Task: estimate the r²SCAN result for an O atom (bonded to 1 Ga and 3 Zn; to 1 Ga and 2 Zn without the defect; 3.19 Å from the defect) at an O vacancy holding one H (charge +1; as H on metal; the missing O was bonded to 1 In and 2 Zn; nearest metals Zn at 1.8 Å, In at 2.2 Å, Zn at 2.3 Å, In at 2.8 Å and Ga at 3.1 Å) in amorphous InGaZnO4 cooled from the melt at 270 K/ps (remark: such values missed their lab check; a learned potential made the glass; includes a lasting rearrangement of the glass).
Answer: quadrupole coupling C_Q of ¹⁷O -3.79 MHz and field-gradient asymmetry η 0.50